Simulation summary

With DFT-r2SCAN, we obtain for Zn3InGaN4 in P1, no. 1 a theoretical density of 6.08 g/cm3, a ΔE vs. competing phases of 46 meV atom⁻¹ and an E_coh per atom of 3.34 eV/atom. With DFT-r2SCAN, we obtain for LaNiRhAl5 in Imm2, no. 44 a shear modulus G of 59 GPa and a Young's modulus E of 147 GPa. With DFT-r2SCAN, we obtain for SrZr2VN5 in P21/m, no. 11 a theoretical density of 5.77 g/cm3, a ΔE vs. competing phases of 76 meV atom⁻¹, an E_coh per atom of 6.11 eV/atom and a density of states at the Fermi level of 0.12 per eV per atom. With LAK, we obtain for Be3ScN3 in P63/mmc, no. 194 a magnetic moment of 0.00 μ_B/atom. Calculations on ScWCu2C in P4/nmm, no. 129 with DFT-r2SCAN yield a mean atomic volume of 12.8 Å^3/atom. Calculations on CrCoAl2 in P4/mmm with DFT-PBEsol yield a shear modulus G of 86 GPa and a Young's modulus E of 215 GPa. Calculations on Co2MnO5(OH) in Pmn21, no. 31 with DFT-r2SCAN yield a largest atomic magnetic moment of 2.42 Bohr magnetons, a saturation magnetisation μ_0M_s of 0.29 T and an energetic preference for ferromagnetism over the lowest-lying alternative ordering of -7 meV per magnetic atom. Calculations on FePdSi in Pnma, no. 62 with DFT-r2SCAN yield a largest atomic magnetic moment of 2.32 Bohr magnetons, a saturation magnetisation μ_0M_s of 0.00 T, a modulus of the electron spin polarization P(E_F) of 0.00 % and an energetic preference for ferromagnetism over the lowest-lying alternative ordering of -17 meV per magnetic atom. With DFT-r2SCAN, we obtain for GaSbSe in Pm, no. 6 a mean atomic volume of 29.1 Å^3/atom. Calculations on HgAlSiSb3 in Pm, no. 6 with r²SCAN+rVV10 yield a theoretical density of 6.18 g/cm3, a ΔE vs. competing phases of 48 meV atom⁻¹, an E_coh per atom of 2.98 eV/atom and a density of states at the Fermi level of 0.12 per eV per atom. With DFT-r2SCAN, we obtain for Sr3NiZn2Sb4 in R-3m, no. 166 (remark: the magnetic order is undecided) a magnetic moment of 0.12 μ_B/atom. Calculations on Sr2MnS3 in Pmn21, no. 31 with DFT-r2SCAN yield a calculated E_g (direct) of 1.78 eV. Calculations on the SmCoSi2(0 0 1) surface in Cmcm, no. 63 (NM calculation) with DFT-r2SCAN yield an E_vac − E_F of 4.00 eV. Calculations on Y5Mo2O12 in C2/m, no. 12 with DFT-HSE06 yield a calculated E_g (direct) of 1.37 eV. Calculations on Cd2SeI2 in I-4m2, no. 119 with r²SCAN+D4 (remark: the crystal is unstable) yield a decomposition energy for loss of solid I of 1.05 eV per I atom. Calculations on Cu3V2O6 in C2/m with r²SCAN+U yield a formation energy from the elements of -1.63 eV/atom. Calculations on Ca3RuInP4 in P-4m2, no. 115 with DFT-r2SCAN yield a magnetic moment of 0.00 μ_B/atom. Calculations on Sr4CaSi2 in C2/c, no. 15 with DFT-r2SCAN yield a theoretical density of 2.92 g/cm3, a ΔE vs. competing phases of 64 meV atom⁻¹, an E_coh per atom of 3.03 eV/atom and a density of states at the Fermi level of 0.16 per eV per atom. Calculations on W5Mn2B6 in Amm2, no. 38 with DFT-r2SCAN yield a theoretical density of 13.53 g/cm3, a ΔE vs. competing phases of 66 meV atom⁻¹, an E_coh per atom of 6.77 eV/atom and a density of states at the Fermi level of 0.37 per eV per atom. With DFT-r2SCAN, we obtain for Mn5Ge2SiB in Cmcm, no. 63 a mean atomic volume of 12.1 Å^3/atom. Calculations on B3P2S in R-3m, no. 166 with r²SCAN+rVV10 yield a magnetic moment of 0.00 μ_B/atom. With DFT-r2SCAN, we obtain for Ba2Ca3O5 in C2/m a theoretical density of 4.69 g/cm3, a ΔE vs. competing phases of 60 meV atom⁻¹ and an E_coh per atom of 5.43 eV/atom. Calculations on AgMn2GaTe4 in C2 with the RPA on the spins' coupling (on r²SCAN+U's orbitals) yield a RPA energy difference ΔE = E(AFM) − E(FM) of -254 meV per magnetic atom. With DFT-r2SCAN, we obtain for YMn3AlB in Amm2, no. 38 an incompressibility of 94 GPa. With DFT-r2SCAN, we obtain for Ta7B2 in Cmmm, no. 65 a theoretical density of 15.80 g/cm3, a ΔE vs. competing phases of 26 meV atom⁻¹, an E_coh per atom of 7.95 eV/atom and a density of states at the Fermi level of 0.73 per eV per atom. With r²SCAN+rVV10, we obtain for 1T-VSe2 a mean atomic volume of 20.5 Å^3/atom. With r²SCAN+rVV10, we obtain for BiPd2ZrS6 in Pm a mean atomic volume of 21.7 Å^3/atom. With DFT-r2SCAN, we obtain for MoMn3Al2C2 in P3m1, no. 156 an incompressibility of 166 GPa. With HSE06+D3, we obtain for Mn3HTe2Br in P2221, no. 17 a calculated E_g (direct) of 1.30 eV and a theoretical density of 5.16 g/cm3. With DFT-r2SCAN, we obtain for Ba3FeTiN4 in C2/m, no. 12 a theoretical density of 5.31 g/cm3, a ΔE vs. competing phases of 24 meV atom⁻¹ and an E_coh per atom of 4.88 eV/atom. Calculations on MgPdV2O6 in P1, no. 1 with DFT-r2SCAN yield a formation energy from the elements of -2.23 eV/atom. With DFT-r2SCAN, we obtain for LiSi3BO8 in P1, no. 1 a formation energy from the elements of -2.85 eV/atom.